Calculations on cubic strontium manganese trioxide (211) with r2SCAN meta-GGA yield a work function of 4.55 eV.
With r2SCAN meta-GGA, we obtain for orthorhombic Hf2IrMn (110) (Amm2, orthorhombic) a work function of 4.20 eV.